1. NCCN* dissociation to 2 CN* on Ru(0001): harmonic transition-state theory on r2SCAN+rVV10//rev-vdW-DF2 (remark: the same calculation in rev-vdW-DF2 missed its lab check on barriers) log10 of the forward rate constant in s⁻¹ (200 °C) 9.8, log10 of the forward rate constant in s⁻¹ (300 °C) 10.3, log10 of the forward rate constant in s⁻¹ (400 °C) 10.7, log10 of the backward rate constant in s⁻¹ (300 °C, per site at unit coverages) -2.5
2. AlF₃* dissociation to AlF₂* + F* at the (321) surface of molybdenum: harmonic transition-state theory on r2SCAN+rVV10//rev-vdW-DF2 (remark: the same calculation in rev-vdW-DF2 missed its lab check on barriers) log10 of the forward rate constant in s⁻¹ (200 °C) 9.1, log10 of the forward rate constant in s⁻¹ (300 °C) 9.8, log10 of the forward rate constant in s⁻¹ (400 °C) 10.3, log10 of the backward rate constant in s⁻¹ (300 °C, per site at unit coverages) 7.6, log10 of the reaction probability per collision from the gas (300 °C) 0.0